DFT results

a-In–Ga–Zn–O with cation ratio In:Ga:Zn = 4:2:3, In atom (bonded to 5 O; 3.05 Å from the defect) at an O vacancy holding one H (charge -1; as H on metal; the missing O was bonded to 1 In, 1 Ga and 2 Zn; nearest metals Zn at 1.6 Å, Ga at 1.7 Å, Zn at 2.0 Å, In at 2.6 Å and Zn at 3.2 Å) by r2SCAN (remark: such values missed their lab check, which had only other elements; a learned potential made the glass; it may ionize in a larger cell; metals trap two of the electrons, and in HSE06 such forms are almost never as stable as charge +1) -> C_Q(¹¹⁵In) 202 MHz, asymmetry parameter of the nuclear quadrupole interaction 0.40
HfSiO4 (I41/amd), Sc on Hf's site, charge 0, spin 1/2, about C1 symmetry, nucleus: Sc with 8 O at 2.08 to 2.71 Å, part of the defect, 2.71 Å from the atom with the most spin by DD-PBE0 on HSE06 geometries (remark: not checked against measurements; a lower, rearranged state exists) -> C_Q(⁴⁵Sc) -20.7 MHz